Crystal	Space group	Case	Theory	Result
cesium zinc fluoride Cs2ZnF5	P4/mmm	ε_biax = -2% in the (001) plane	hybrid DFT (HSE06)	lowest q = 0 optical phonon frequency ν_opt (minus sign if imaginary) 54.38 cm-1
beryllium cadmium zinc telluride Be2Cd2ZnTe5	R3m	-	DFT-PBEsol	lowest q = 0 optical phonon frequency ν_opt (minus sign if imaginary) 25.56 cm-1
WHfSe2Te2	P-6m2	-	rVV10	lowest q = 0 optical phonon frequency ν_opt (minus sign if imaginary) 17.21 cm-1
SnCdCu2Se3Te	Cm	-1.5% biaxial strain in (010), no Poisson relaxation	BEEF-vdW	lowest q = 0 optical phonon frequency ν_opt (minus sign if imaginary) 38.03 cm-1
Mg-Zn-Al compound Mg2Zn3Al	R-3m	+1.6% biaxial strain in (0001), no Poisson relaxation	hybrid DFT (HSE06)	lowest q = 0 optical phonon frequency ν_opt (minus sign if imaginary) 66.83 cm-1
magnesium cadmium oxide Mg6CdO7	I4/mmm	-	DFT-PBEsol	lowest q = 0 optical phonon frequency ν_opt (minus sign if imaginary) 84.84 cm-1
Ti3CuB4	Pmmm	-	DFT-PBEsol	lowest q = 0 optical phonon frequency ν_opt (minus sign if imaginary) 182.7 cm-1; λ_ep 0.338; electronic mean free path at T = 300 K 10.12 nm
IrAsTe	Pmn21	+1% biaxial strain in the (100) plane	DFT (r2SCAN)	lowest q = 0 optical phonon frequency ν_opt (minus sign if imaginary) 98.19 cm-1
BSi2As	I-42d	+1.5% biaxial strain in the (001) plane	PET-MAD-S 1.6+D3(BJ) (machine-learned potential)	lowest q = 0 optical phonon frequency ν_opt (minus sign if imaginary) 155.9 cm-1
Ba-Mg-La compound BaMg3La2	P4/mmm	-	hybrid DFT (HSE06)	lowest q = 0 optical phonon frequency ν_opt (minus sign if imaginary) 56.40 cm-1
Mo3TiS6Te2	P3m1	-	r²SCAN+D3(BJ)	lowest q = 0 optical phonon frequency ν_opt (minus sign if imaginary) 16.43 cm-1
Ni4Sc2BCSi2	Amm2	-	PET-OMat-S (machine-learned potential)	lowest q = 0 optical phonon frequency ν_opt (minus sign if imaginary) 119.4 cm-1
ordered InP0.75As0.25	P3m1	-	DFT-PBEsol	lowest q = 0 optical phonon frequency ν_opt (minus sign if imaginary) 39.99 cm-1
ordered In0.5Ga0.5Y2As3	Cm	-	MACE-MPA-0 (machine-learned potential)	lowest q = 0 optical phonon frequency ν_opt (minus sign if imaginary) 39.01 cm-1
lanthanum iron aluminum carbide La2Fe2Al2C	C2/m	ε_biax = +1.6% in the (001) plane	HSE12s	lowest q = 0 optical phonon frequency ν_opt (minus sign if imaginary) 107.8 cm-1
ordered In0.4Al0.6P	R3m	-	DFT (r2SCAN)	lowest q = 0 optical phonon frequency ν_opt (minus sign if imaginary) 45.89 cm-1; in-plane (⊥ c) lattice thermal conductivity at 300 K 42.02 W m⁻¹ K⁻¹
W-Nb compound W2Nb	Cmmm	-	PET-OMat-S (machine-learned potential)	lowest q = 0 optical phonon frequency ν_opt (minus sign if imaginary) 119.1 cm-1
In2Al2NP3	Amm2	on the lattice of In2Al2NAs3	DFT-PBEsol	lowest q = 0 optical phonon frequency ν_opt (minus sign if imaginary) 55.36 cm-1
Cr-Ni compound CrNi2	Cmcm	-	SevenNet-0 (machine-learned potential)	lowest q = 0 optical phonon frequency ν_opt (minus sign if imaginary) 126.5 cm-1
In2B4As3Sb3	P3m1	-	DFT (r2SCAN)	lowest q = 0 optical phonon frequency ν_opt (minus sign if imaginary) 31.11 cm-1
lead magnesium sulfide Pb4MgS5	R-3m	at a pressure of 0.5 GPa	DFT-PBEsol	lowest q = 0 optical phonon frequency ν_opt (minus sign if imaginary) 35.68 cm-1
Mg-Ti-Cu-Zn compound MgTiCuZn	F-43m	ε_biax = +1% in the (110) plane	DFT-PBEsol	lowest q = 0 optical phonon frequency ν_opt (minus sign if imaginary) 118.6 cm-1
Ni-Ag-Cu compound NiAg2Cu3	P2/m	-	DFT (r2SCAN)	lowest q = 0 optical phonon frequency ν_opt (minus sign if imaginary) 61.27 cm-1
Ti-Au-In compound TiAuIn2	P4/mmm	under uniaxial strain of -3.6% in the [001] direction	DFT-PBEsol	lowest q = 0 optical phonon frequency ν_opt (minus sign if imaginary) 58.16 cm-1
hafnium titanium indium carbide Hf2TiInC	P4/mmm	-	DFT (r2SCAN)	lowest q = 0 optical phonon frequency ν_opt (minus sign if imaginary) 125.3 cm-1
Ca-Zr-Pd compound CaZr2Pd2	I4/mmm	-	hybrid DFT (HSE06)	lowest q = 0 optical phonon frequency ν_opt (minus sign if imaginary) 115.9 cm-1
Sr4N2HCl	R-3m	-	PBE0	lowest q = 0 optical phonon frequency ν_opt (minus sign if imaginary) 42.03 cm-1
rhombohedral Bi	R-3m	-1.6% biaxial strain in the (11-20) plane	DFT-PBEsol	lowest q = 0 optical phonon frequency ν_opt (minus sign if imaginary) 59.54 cm-1
magnesium thallium bismuth chloride MgTlBiCl6	P312	-	DFT (r2SCAN)	lowest q = 0 optical phonon frequency ν_opt (minus sign if imaginary) 26.06 cm-1; one-third of the trace of the high-frequency dielectric tensor 3.272; static refractive index n(0) averaged over directions 1.809; extraordinary minus ordinary refractive index -0.064
ordered ZnS0.5Se0.5	R3m	-	DFT-PBEsol	lowest q = 0 optical phonon frequency ν_opt (minus sign if imaginary) 60.68 cm-1; mean phonon thermal conductivity κ_ph at a temperature of 300 K 17.49 W m⁻¹ K⁻¹; in-plane (⊥ c) lattice thermal conductivity at 300 K 17.55 W m⁻¹ K⁻¹; c-axis κ_lat at 300 K 17.36 W m⁻¹ K⁻¹; mean phonon thermal conductivity κ_ph at 300 K, excluding phonon-isotope scattering 18.30 W m⁻¹ K⁻¹
LiBaAs	P4/nmm	-	DFT-PBEsol	lowest q = 0 optical phonon frequency ν_opt (minus sign if imaginary) 68.56 cm-1
Li2HgSiSe4	I-4	-	hybrid DFT (HSE06)	lowest q = 0 optical phonon frequency ν_opt (minus sign if imaginary) 46.71 cm-1